## Y3TaPd12 (P4/mmm), neutral Pd vacancy (site 1 of 5), 32-atom cell
r²SCAN results
density of states within about 0.4 eV of the Fermi level: 0.222 states/eV per atom